Computed values

Q: What does r²SCAN give for WNb2Mo3Co7 [R3m] ((11-20)-plane biaxial strain: -0.75%) (remark: doubtful)?
A: The strain energy is 1.871 meV/atom and the half-trace of the in-plane stress tensor (compression negative) is -2.913 GPa.

Q: What does PET-OMAD-S (machine-learned potential) give for Ga2Al2P3As [Cm] (+1.5% uniaxial strain along [001], other dimensions held)?
A: The strain energy is 1.942 meV/atom and the σ_uniaxial (tensile > 0) is 1.992 GPa.

Task: estimate the EAM (force field) result for AuPb4 [Ccce] (+1.8% shear strain between [100] and [001]).
Answer: strain energy 0.277 meV/atom and τ 0.169 GPa

Q: What does GGA-PBE give for a sheet of Mg2SiSe6S (-0.75% biaxial strain in its plane) (remark: doubtful: the cells may differ in a second way, such as a distortion that only some of them made, so their differences needn't come from the stated change)?
A: The strain energy is 27.36 meV/atom and the average in-plane stress σ_2D (+ tensile, − compressive) is 1.921 N/m.